FeTe$_2$ (iron ditelluride) (Pa-3, no. 205) by r2SCAN => Fermi-level density of states 0.46 per eV per atom